{"formula": "bare Ir(111)", "case": "surface Ir atom (bonded to 9 Ir, and to Ge of the adsorbate; 0.1 Å above the adsorbate-free surface's top heavy atom) beside reacted GeCl4 (split into Cl3Ge (on Ir) and Cl (on Ir)), coverage 0.98 per nm²", "xc": "RPBE ΔSCF on r2SCAN+rVV10 geometries", "remark": "its lab check passed, but had no case like this; other products may be lower", "Ir 4f7/2 core-level binding energy relative to EF (calibrated against one experimental peak) [eV]": 60.62, "Ir 4f7/2 CLS relative to the substrate component [eV]": -0.19}